Calculated properties

Formula, Symmetry, Theory, Result
orthorhombic AgRbCs₂Br₅, Cmc2₁, r2SCAN+rVV10, states at the Fermi level per eV per atom of its element (Ag 4d) 0.28; states at the Fermi level per eV per atom of its element (Br 4p) 0.38
hexagonal InV₄GeN₂, P6̄m2, DFT (r2SCAN), states at the Fermi level per eV per atom of its element (V 3d) 0.81; states at the Fermi level per eV per atom of its element (In 5s) 0.032; states at the Fermi level per eV per atom of its element (In 5p) 0.13; states at the Fermi level per eV per atom of its element (Ge 4s) 0.010; states at the Fermi level per eV per atom of its element (Ge 4p) 0.15; states at the Fermi level per eV per atom of its element (N 2p) 0.063
La3Pd2Ga9, Immm, DFT (r2SCAN), states at the Fermi level per eV per atom of its element (La 5d) 0.45; states at the Fermi level per eV per atom of its element (La 4f) 0.061; states at the Fermi level per eV per atom of its element (Pd 4d) 0.18; states at the Fermi level per eV per atom of its element (Ga 4s) 0.055; states at the Fermi level per eV per atom of its element (Ga 4p) 0.14
monoclinic ordered CeW₀.₅Mo₀.₅N₃, P2₁/c, DFT (r2SCAN), states at the Fermi level per eV per atom of its element (Ce 5d) 0.074; states at the Fermi level per eV per atom of its element (Ce 4f) 1.58; states at the Fermi level per eV per atom of its element (W 5d) 0.52; states at the Fermi level per eV per atom of its element (Mo 4d) 0.96; states at the Fermi level per eV per atom of its element (N 2p) 0.11
tetragonal Pd₂MgY₂, P4/mbm, DFT (r2SCAN), states at the Fermi level per eV per atom of its element (Y 4d) 1.14; states at the Fermi level per eV per atom of its element (Pd 4d) 0.12
tetragonal In₄Mg₂Sr, I4/mmm, DFT (r2SCAN), states at the Fermi level per eV per atom of its element (Sr 4d) 0.42; states at the Fermi level per eV per atom of its element (In 5s) 0.092; states at the Fermi level per eV per atom of its element (In 5p) 0.40
rhombohedral Y₈As₃NSe₄, R3̄m, DFT (r2SCAN), states at the Fermi level per eV per atom of its element (Y 4d) 0.58; states at the Fermi level per eV per atom of its element (As 4s) 0.004; states at the Fermi level per eV per atom of its element (As 4p) 0.073; states at the Fermi level per eV per atom of its element (N 2p) 0.047; states at the Fermi level per eV per atom of its element (Se 4p) 0.074
tetragonal AlAu₅Sr, I4̄m2, DFT (r2SCAN), states at the Fermi level per eV per atom of its element (Sr 4d) 0.51; states at the Fermi level per eV per atom of its element (Au 5d) 0.072; states at the Fermi level per eV per atom of its element (Al 3p) 0.40